{"compound": "clean α-Al2O3(0001) surface", "system": "surface Al atom (bonded to 3 O, and to O of the adsorbate; 0.2 Å above the adsorbate-free surface's top heavy atom) beside intact adsorbed N2O, θ = 0.73 nm⁻²", "method": "r²SCAN on r²SCAN+rVV10 geometries", "atoms-in-molecules (AIM) charge on Al in the ground state [e]": 2.47, "net Bader charge of the core-ionized aluminum atom, core-hole charge included [e]": 2.95}